First-principles data

Q: What does r2SCAN+rVV10//rev-vdW-DF2 give for the dissociation of adsorbed CH₂NH into adsorbed CH₂ and NH on Ni/Si-terminated NiSi(010) (lattice parameters b < a < c) (remark: the same calculation in rev-vdW-DF2 missed its lab check)?
A: The Ea from the adsorbed reactant is 1.91 eV and the transition-state energy relative to the gas-phase reactant is -0.96 eV.

Q: What does DFT (r2SCAN) give for carbon in an interstitial position (Cᵢ) in AlZr₃ (space group Pm3̄m) (remark: not checked against measurements)?
A: The E_f − E_f,min for C sites, Zr-rich limit bounded by zero native defect formation energy is 0.00 eV, the E_f − E_f,min for C sites, Al-rich limit bounded by zero native defect formation energy is 0.00 eV and the defect formation energy relative to the lowest-energy C site, with chemical potentials halfway between their extremes is 0.00 eV.

Task: estimate the DFT (r2SCAN) result for an O atom (bonded to 1 Ga and 3 Zn at 1.95 to 2.15 Å) in amorphous phase of InGaZnO₄ (270 K/ps quench) (pristine structure from quench run 5) (remark: such values missed their lab check; a learned potential made the glass).
Answer: oxygen-17 quadrupolar coupling C_Q -3.23 MHz and EFG tensor asymmetry 0.70

Task: estimate the hybrid DFT (HSE06) result for a missing magnesium atom (V(Mg)) in MgO (most stable configuration of each charge state) (remark: not checked against measurements).
Answer: ΔE_form at ε_vol = -1.5% (hydrostatic), q = -2, EF at VBM 70 meV, ΔE_form at ε_vol = +1.5% (hydrostatic), q = -2, EF at VBM -74 meV, change in defect formation energy at -2% biaxial strain in the (001) plane, most favorable orientation, charge state -2, Fermi level at the VBM -11 meV, change in defect formation energy at +2% biaxial strain in the (001) plane, most favorable orientation, charge state -2, Fermi level at the VBM -223 meV, change in defect formation energy at -1% strain under uniaxial stress along [110] for charge state -2, most favorable orientation, Fermi level at the VBM -38 meV and change in defect formation energy at +1% strain under uniaxial stress along [110] for charge state -2, most favorable orientation, Fermi level at the VBM -126 meV

Task: estimate the r2SCAN ΔSCF on r2SCAN+rVV10 geometries result for a surface O atom (bonded to H and Si, and to Al of the adsorbate; donating an H bond to O; 1.5 Å below the adsorbate-free surface's top heavy atom) beside the adsorbed product of the step O-H* + O-AlMe(OiPr)* → (O)2Al(OiPr)* + CH4 (earlier: AlMe2(OiPr) monomer binds at O-H and loses Me as CH4) on a-SiO₂ (4.1 OH/nm²) (at a coverage of 0.69/nm²) (remark: its lab check passed, but had no case like this; one small patch, and a learned potential made the glass; the surface is metastable, as it has a lower form; the product may have lower forms).
Answer: O 1s core-electron binding energy (CEBE) from the adsorbate-free substrate's vacuum level on a scale anchored to one measured line 539.55 eV, O 1s core-level shift with respect to the substrate line 1.34 eV, initial-state component of the O 1s binding energy shift with respect to the substrate line 1.10 eV and final-state contribution to the O 1s core-level shift relative to the substrate peak 0.24 eV

Q: What does scalar-relativistic r2SCAN give for an isolated system of one neutral indium atom and one neutral antimony atom (lowest of the calculated electronic states)?
A: The E_HOMO at R = 0.35 Å is -5.61 eV, the E_HOMO at R = 0.4 Å is -5.69 eV, the E_HOMO at R = 0.45 Å is -5.82 eV, the E_HOMO at R = 0.5 Å is -5.66 eV, the E_HOMO at R = 0.6 Å is -4.02 eV and the E_HOMO at R = 0.7 Å is -3.08 eV.

Task: estimate the PBE0-D3(BJ)//ωB97X-D3(BJ) result for gaseous LaCp2 (name: bis(cyclopentadienyl)lanthanum) (remark: not checked against measurements; a ground state's spin is unsure).
Answer: adiabatic electron affinity 0.47 eV

Task: estimate the harmonic transition-state theory on optB88-vdW//rev-vdW-DF2 result for the reaction SiCl* → Cl* + Si* on Sc/Si-terminated ScSi(010) (axes c < a < b) (remark: the same calculation in rev-vdW-DF2 missed its lab check on barriers; a bond is so stretched that an adsorbate may be little more than its pieces).
Answer: log10(k1/s⁻¹), forward step, T = 200 °C 12.1, log10(k1/s⁻¹), forward step, T = 300 °C 12.2 and log10(k1/s⁻¹), forward step, T = 400 °C 12.2

Q: What does PBEsol + Landauer transport give for interstitial H at the Σ9 (221)[1-10] symmetric tilt grain boundary in fluorite CoSi2 (solute coverage of 2.36 nm⁻²) (remark: the same calculation in r2SCAN missed its lab check on pure metals' clean boundaries; may not be converged)?
A: The impurity-induced excess boundary resistance (resistance × area) is 0.13 fΩ m², the RA product is 2.03 fΩ m², the mean electron reflection probability is 62.4 % and the Landauer conductance per unit area is 0.3079 ×10¹⁵ S/m².

Q: What does TASK give for a Si dangling bond (backed by two O and one Si) near the interface of SiO2 on Si(001) (model 2) (0.9 Å into the amorphous SiO2 from interface 1) (remark: one site in one model; shallow levels aren't counted; the defect moves or rebonds away from this site)?
A: The Fermi-level-independent charge state within the band gap of Si is 1 e.

Q: What does r2SCAN ΔSCF on r2SCAN+rVV10 geometries give for a C atom (in C3H9Si; bonded to 3 H and Si; C-Si 1.89 Å; one of 2 alike) of reacted SiMe3(NHSiMe3) (split into C3H10NSi (on Ta) and C3H9Si (on Ta)) on structurally distorted (100)-oriented cubic TaN with a bare surface (at a coverage of 0.65/nm²) (remark: not checked against measurements; the thin slab distorts; the surface is metastable, as it has a lower form; the slab is probably too thin, so it may be 0.4 eV off; other products may be lower)?
A: The core-level C 1s binding-energy shift (relative to C bonded to 3 H and Si in gaseous SiMe3(NHSiMe3), after adding the adsorbate-free surface's work function) is -1.88 eV, the initial-state part of the C 1s shift (relative to C bonded to 3 H and Si in gaseous SiMe3(NHSiMe3), after adding the adsorbate-free surface's work function) is -0.03 eV and the final-state (screening) part of the C 1s shift (relative to C bonded to 3 H and Si in gaseous SiMe3(NHSiMe3), after adding the adsorbate-free surface's work function) is -1.85 eV.

Q: What does optB88-vdW//rev-vdW-DF2 give for the reaction Rh(acac)(CO)2(g) → Rh(s) + CH2CO(g) + C2H2(g) + 3 CO(g) + 3/2 H2(g) (acac: acetylacetonate) (remark: this method missed its lab check, putting depositions too far uphill)?
A: The electronic energy change of the reaction, ΔE is 6.75 eV, the thermodynamic driving force as ΔG of reaction at 200 °C, each gas at 1 bar is 2.20 eV, the thermodynamic driving force as ΔG of reaction at 300 °C, each gas at 1 bar is 1.39 eV and the thermodynamic driving force as ΔG of reaction at 400 °C, each gas at 1 bar is 0.59 eV.

Q: What does rev-vdW-DF2//r2SCAN+rVV10 give for a full inhibitor layer of CF3C2H4SH (bound by CF3C2H4SH → C3H4SF3* + ½ H2) on bare tungsten(110) (inhibitor coverage 6.1 nm⁻² (molecules), 1.48 nm² cell) (remark: r2SCAN+rVV10 missed its lab check on layers' densities and losses; its electronic state is in doubt)?
A: The reaction energy per molecule, averaged over the layer is -2.21 eV and the reaction energy of putting back the most weakly held molecule is -1.98 eV.

Task: estimate the LAK result for V₂B₃ (space group Cmcm) (r2SCAN cell and atomic positions, with b > a > c).
Answer: product of bulk resistivity and electron mean free path for current along a, with constant mean free path 10.3 ×10⁻¹⁶ Ω m², resistivity–mean free path product for transport along b, constant-λ approximation 12.9 ×10⁻¹⁶ Ω m², resistivity–mean free path product for transport along c, constant-λ approximation 8.14 ×10⁻¹⁶ Ω m² and ρλ (constant λ, from direction-averaged σ) 10.1 ×10⁻¹⁶ Ω m²

Q: What does ωB97M-V//PBE0-D3(BJ) give for the gas-phase reaction GaH2(NMe2) → GaH + HNMe2 (remark: not checked against measurements)?
A: The ΔH_298K for the reaction is 110.3 kJ/mol, the Gibbs energy change on reaction at 298 K and 1 bar is 66 kJ/mol, the Gibbs energy change on reaction at 500 K and 1 bar is 37 kJ/mol and the Gibbs energy change on reaction at 700 K and 1 bar is 9 kJ/mol.

Task: estimate the transition-state theory on ωB97M-V//r2SCAN+rVV10 with a CCSD(T) cluster correction result for the reaction SiH4(g) + Cl* → H* + SiH3Cl(g) (exchange with a surface group; the two bonds swap partners) at a surface Ge atom on Cl-covered Ge(110) (1.36 nm² cell) (remark: not checked against measurements; includes the strain of a crowded layer).
Answer: log10 r (r in s⁻¹ per free site), from the gas phase at 1 Torr and 300 °C -14.3, log10 r (r in s⁻¹ per free site), from the gas phase at 1 Torr and 400 °C -11.8, log10 r (r in s⁻¹ per free site), from the gas phase at 1 Torr and 500 °C -9.9, lg(k/s⁻¹), adsorbed state → TS, at 300 °C -7.7 and lg(k/s⁻¹), adsorbed state → TS, at 400 °C -5.1